Calculated properties

PBEsol on HSE06 bands + SOC run on Ge3Si (P-4m2) finished: electron mobility (directional average, 300 K) = 16410 cm2/V·s, μn (⊥ c, T = 300 K) = 15110 cm2/V·s, electron mobility (∥ c, 300 K) = 19010 cm2/V·s, orientation-averaged mobility of holes at 300 K = 1765 cm2/V·s, hole mobility perpendicular to the c axis at 300 K = 1768 cm2/V·s, c-axis hole mobility at 300 K = 1760 cm2/V·s [experiment: Si0.25Ge0.75 (alloy, Fd-3m): electron mobility = 370 cm²/(V s) (2.9e+16 carriers per cm³)]
PBEsol on HSE06 bands + SOC run on Al2BAs3 (I-4m2, No. 119) finished: electron mobility (directional average, 300 K) = 423.7 cm2/V·s, μn (⊥ c, T = 300 K) = 577.3 cm2/V·s, electron mobility (∥ c, 300 K) = 116.5 cm2/V·s, orientation-averaged mobility of holes at 300 K = 623.3 cm2/V·s, hole mobility perpendicular to the c axis at 300 K = 685.8 cm2/V·s, c-axis hole mobility at 300 K = 498.4 cm2/V·s
PBEsol on HSE06 bands + SOC run on Zn2SeTe (R3m, No. 160) finished: electron mobility (directional average, 300 K) = 764.5 cm2/V·s, μn (⊥ c, T = 300 K) = 748.2 cm2/V·s, electron mobility (∥ c, 300 K) = 797.0 cm2/V·s, orientation-averaged mobility of holes at 300 K = 170.8 cm2/V·s, hole mobility perpendicular to the c axis at 300 K = 233.1 cm2/V·s, c-axis hole mobility at 300 K = 46.02 cm2/V·s
PBEsol on HSE06 bands + SOC run on MgZnO2 (R-3m), -0.8% uniaxial strain along [0001] finished: electron mobility (directional average, 300 K) = 221.5 cm2/V·s, electron mobility μe in the loading direction at T = 300 K = 217.8 cm2/V·s, μn (⊥ stress, avg., 300 K) = 223.3 cm2/V·s
PBEsol on HSE06 bands + SOC run on Li3NaS2 (P-4m2, No. 115) finished: electron mobility (directional average, 300 K) = 48.21 cm2/V·s, μn (⊥ c, T = 300 K) = 51.57 cm2/V·s, electron mobility (∥ c, 300 K) = 41.49 cm2/V·s
PBEsol on HSE06 bands + SOC run on AlBN2 (P3m1, No. 156), under an applied pressure of 2 GPa finished: electron mobility (directional average, 300 K) = 146.1 cm2/V·s, μn (⊥ c, T = 300 K) = 103.3 cm2/V·s, electron mobility (∥ c, 300 K) = 231.6 cm2/V·s
PBEsol on HSE06 bands + SOC run on SnKAs (R3m, No. 160) finished: electron mobility (directional average, 300 K) = 1536 cm2/V·s, μn (⊥ c, T = 300 K) = 1819 cm2/V·s, electron mobility (∥ c, 300 K) = 968.9 cm2/V·s, orientation-averaged mobility of holes at 300 K = 89.00 cm2/V·s, hole mobility perpendicular to the c axis at 300 K = 31.74 cm2/V·s, c-axis hole mobility at 300 K = 203.5 cm2/V·s
PBEsol on HSE06 bands + SOC run on Al2STe2 (Imm2, No. 44) finished: electron mobility (directional average, 300 K) = 100.8 cm2/V·s, orientation-averaged mobility of holes at 300 K = 41.26 cm2/V·s